DFT results

γ-Si3N4 (space group Fd-3m)
functional: revPBE
remark: doubtful: it includes the strain energy of another functional's geometry
total energy with respect to the P31c structure: 165.2 meV per atom